{"formula": "Ir adatom on IrSi(011) (MnP-type, Si-terminated)", "case": "ideal cut, lowest-energy termination", "xc": "PBEsol + transition-state theory with r²SCAN vibrations", "remark": "the same calculation in r2SCAN missed its lab check on pure metals' adatoms; the perfect crystal would probably distort at 0 K; the crystal distorts easily, so it may depend on the cell; may not be converged with the cell's size", "log10 of the surface diffusion coefficient for mass transport times layer thickness, δD_s in cm³/s, at 100 °C across [100] for the stoichiometric crystal": -46.7, "log10 of the surface diffusion coefficient for mass transport times layer thickness, δD_s in cm³/s, at 300 °C across [100] for the stoichiometric crystal": -33.9, "log10 of the surface diffusion coefficient for mass transport times layer thickness, δD_s in cm³/s, at 400 °C across [100] for the stoichiometric crystal": -30.4}
{"formula": "the Ni adatom on Si-terminated fluorite NiSi2(311)", "case": "ideal cut, lowest-energy termination", "xc": "r²SCAN + transition-state theory with r²SCAN vibrations", "remark": "this method missed its lab check on pure metals' adatoms; its lowest form is Ni on Si's site plus Si adatom; which defect holds an off-stoichiometry is unsure; a lower path may exist; a lower form of the defect may exist; this ideal face wouldn't be stable in equilibrium", "log10 of the mass-transfer surface diffusivity δs·Ds in cm^3/s along [0-11] at 100 °C, stoichiometric composition": -33.5, "log10 of the mass-transfer surface diffusivity δs·Ds in cm^3/s along [0-11] at 300 °C, stoichiometric composition": -25.2, "log10 of the mass-transfer surface diffusivity δs·Ds in cm^3/s along [0-11] at 400 °C, stoichiometric composition": -22.9}